Simulation summary

A Si atom occupying an Al lattice site (Si_{Al}) in trigonal Ti4Al2CN (No. 164) (1/8 substitution) was studied in optB88-vdW, where its density of states within about 0.4 eV of the Fermi energy equals 0.422 states/eV per atom.